V_O near the interface of SiO₂ and Si₃N₄, with SiO₂ on top, 5.1 Å deep in the a-SiO₂ layer measured from interface 1, bonded to 2 Si by hybrid DFT (HSE06) (remark: one site in one model; a metastable level; includes a wider rearrangement of the stack; this method missed its lab check) → (+1/0) charge transition level above the VBM of amorphous Si₃N₄ 0.99 eV, E_CBM(a-Si₃N₄) − ε(+1/0) 3.46 eV, (+1/0) charge transition level above the VBM of amorphous SiO₂ 3.38 eV, E_CBM(a-SiO₂) − ε(+1/0) 4.09 eV